r2SCAN predicts that Li2CdPbO4 (space group I-42m, tetragonal) (remark: doubtful: it relaxed to a cell whose proportions differ from the given one's by over 8%) has a direction-averaged hole mass mh (harmonic mean) of 2.615 mₑ. PBEsol gives CsPbSbBr6 (space group P312, trigonal) a V/N of 43 Å³/atom. r2SCAN predicts that Ra2LaMoO6 (space group Fm-3m, cubic) ((001) plane strained biaxially by -1.5%, remaining dimensions unchanged) has an average DOS within approximately ±0.2 eV of the Fermi level of 0.395 states/eV per atom, a total energy per atom referenced to zero strain of 7.916 meV atom⁻¹ and an average in-plane stress (σxx + σyy)/2 (tensile > 0) of -5.393 GPa. PET-OMat-S (machine-learned potential) gives CsK2Cu3As2 (space group R-3m) a V/N of 27 Å³/atom. PBEsol predicts that RuCu (space group Pmma) has a G_VRH of 79.58 GPa, a modulus of elasticity (Hill average) of 214.5 GPa, a ν_VRH of 0.348, a longitudinal wave velocity of the polycrystalline aggregate of 5.601 km/s, an aggregate shear-wave velocity VS of 2.704 km/s and a ΘD (elastic) of 389.3 K. optB88-vdW predicts that Cs3Bi3Te2SSe3 (space group Cm, monoclinic) has a V/N of 37 Å³/atom. DSH predicts that TaAsO5 (space group P4/nmm, tetragonal) (uniaxially strained by -3.6% along [110]) has a calculated lowest direct bandgap of 7.543 eV. PBEsol gives CdHgS2 (space group C2, monoclinic) a lowest zone-center optical phonon frequency (negative if imaginary) of 31.74 cm^-1. r2SCAN gives Ga3P2As (space group I-4m2) (-1% biaxial strain in the (001) plane) a strain perpendicular to the (001) plane of 0.859 %. HSE06 predicts that Au2ZnSiS4 (space group Pmn2_1, orthorhombic) (biaxially strained by -2.4% in the (001) plane) has a maximum first-shell bond length around sulfur of 2.512 angstrom. HSE06 predicts that MgRu2ZnGa2 (space group P-3m1) has a lowest zone-center optical phonon frequency (negative if imaginary) of 96.05 cm^-1. HSE06 gives HfZrSiP (space group R3m, rhombohedral) a calculated band gap of 0.0 eV. HSE06 gives NbMoSi2 (space group P3m1, trigonal) a heat of formation of -0.4 eV per atom. PBEsol gives NbRu2Ti (space group Fm-3m) a heat of formation of -0.5 eV per atom. PBEsol predicts that Mg4ZnS5 (space group R3m, rhombohedral) has a compression modulus of 61 GPa. WC gives CsBrF2 (space group Pnnm) (+1.5% biaxial strain in the (010) plane) a calculated lowest direct bandgap of 3.530 eV.